{"formula": "WMoSeTe3", "sg": "Pm, monoclinic", "xc": "optB88-vdW", "formation energy from the elements [eV per atom]": -0.21}
{"formula": "NbW2HfSe8", "sg": "Pmm2, orthorhombic", "xc": "r2SCAN+rVV10", "formation energy from the elements [eV per atom]": -0.83}
{"formula": "CoCu2", "sg": "Fm-3m, cubic", "xc": "optB86b-vdW", "remark": "doubtful: it includes the strain energy of another functional's geometry", "formation energy from the elements [eV per atom]": 0.70}
{"formula": "Re2SSe2Te", "sg": "P-3m1, trigonal", "xc": "MACE-MPA-0 (machine-learned potential)", "remark": "doubtful: it includes the strain energy of another functional's geometry", "formation energy from the elements [eV per atom]": -0.04}
{"formula": "YGaN2", "sg": "P3m1, trigonal", "xc": "vdW-DF2", "formation energy from the elements [eV per atom]": -1.09}
{"formula": "HfGeO4", "sg": "P-4m2, tetragonal", "xc": "r²SCAN", "remark": "doubtful: it includes the strain energy of another functional's geometry", "formation energy from the elements [eV per atom]": -2.59}
{"formula": "Ca2TiCoO6", "sg": "P4/mmm, tetragonal", "xc": "PBEsol", "formation energy from the elements [eV per atom]": -2.51}
{"formula": "LaCo9In2", "sg": "P4/mbm, tetragonal", "xc": "PBE", "formation energy from the elements [eV per atom]": -0.02}
{"formula": "TiMoCu2", "sg": "P4mm, tetragonal", "xc": "SevenNet-0 (machine-learned potential)", "remark": "doubtful: it relaxed to a cell whose proportions differ from the given one's by over 8%", "formation energy from the elements [eV per atom]": -0.11}
{"formula": "Au4InGa", "sg": "C2", "xc": "r2SCAN+rVV10", "remark": "doubtful: it includes the strain energy of another functional's geometry", "formation energy from the elements [eV per atom]": -0.14}
{"formula": "Ba3ZrPb2O9", "sg": "P-3m1", "xc": "r²SCAN", "formation energy from the elements [eV per atom]": -2.48}
{"formula": "Nb2MoN3", "sg": "P-6m2, hexagonal", "xc": "SevenNet-l3i5 (machine-learned potential)", "formation energy from the elements [eV per atom]": -0.74}
{"formula": "NbC", "sg": "P63/mmc, hexagonal", "lab value": "NbC (Fm-3m): formation enthalpy = -138.9 kJ/mol, or -0.7198 eV/atom (298 K)", "xc": "PBEsol", "formation energy from the elements [eV per atom]": -0.57}
{"formula": "SbAlP2", "sg": "Cm", "xc": "r2SCAN+rVV10", "formation energy from the elements [eV per atom]": -0.16}
{"formula": "RuNiCuAl", "sg": "P4mm, tetragonal", "xc": "MACE-MPA-0 (machine-learned potential)", "formation energy from the elements [eV per atom]": -0.09}
{"formula": "LiAuB2C2", "sg": "P-3m1, trigonal", "xc": "PBE", "remark": "doubtful: it includes the strain energy of another functional's geometry", "formation energy from the elements [eV per atom]": 0.01}
{"formula": "InNaO", "sg": "P-42m", "xc": "SevenNet-l3i5 (machine-learned potential)", "formation energy from the elements [eV per atom]": -0.77}
{"formula": "PbSi5C5Sn", "sg": "P3m1", "xc": "LDA", "remark": "doubtful: it includes the strain energy of another functional's geometry", "formation energy from the elements [eV per atom]": -0.08}
{"formula": "MgCd2ZnO4", "sg": "Pm, monoclinic", "xc": "MACE-MPA-0 (machine-learned potential)", "formation energy from the elements [eV per atom]": -1.65}
{"formula": "KRbInNaCl6", "sg": "F-43m, cubic", "xc": "PBEsol", "formation energy from the elements [eV per atom]": -1.65}
{"formula": "Ga3ScAl2N6", "sg": "P31m, trigonal", "xc": "PET-OMat-S (machine-learned potential)", "formation energy from the elements [eV per atom]": -1.01}
{"formula": "Ba4CoMoO8", "sg": "Cmmm, orthorhombic", "xc": "PBE+U", "formation energy from the elements [eV per atom]": -2.65}
{"formula": "Ta3SnTe6", "sg": "P63/mcm, hexagonal", "xc": "PBE", "remark": "doubtful: it includes the strain energy of another functional's geometry", "formation energy from the elements [eV per atom]": -0.25}
{"formula": "beta-AlF3", "lab value": "AlF3 (R-3c): formation enthalpy = -1504 kJ/mol, or -3.897 eV/atom (298 K)", "xc": "PBE", "formation energy from the elements [eV per atom]": -3.54}
{"formula": "KLaHfTiO6", "sg": "F-43m", "xc": "LAK", "formation energy from the elements [eV per atom]": -3.50}
{"formula": "YCoGa5", "sg": "P4/mmm", "xc": "PBEsol", "remark": "doubtful: it includes the strain energy of another functional's geometry", "formation energy from the elements [eV per atom]": -0.52}
{"formula": "Be2ZnCd3Se6", "sg": "P1, triclinic", "xc": "PBEsol", "formation energy from the elements [eV per atom]": -0.63}
{"formula": "Ga2CO", "sg": "P3m1, trigonal", "xc": "SevenNet-0 (machine-learned potential)", "formation energy from the elements [eV per atom]": -0.47}
{"formula": "ZrTa3Si8", "sg": "Amm2", "xc": "r²SCAN", "formation energy from the elements [eV per atom]": -0.34}
{"formula": "CaTi2SnO6", "sg": "Fm-3m", "xc": "PBEsol", "formation energy from the elements [eV per atom]": -2.76}
{"formula": "GeSn2C2", "sg": "Imm2", "xc": "SevenNet-l3i5 (machine-learned potential)", "remark": "doubtful: it includes the strain energy of another functional's geometry", "formation energy from the elements [eV per atom]": 0.86}
{"formula": "MnFePd3Ni3", "sg": "P-4m2, tetragonal", "xc": "PBE", "formation energy from the elements [eV per atom]": -0.10}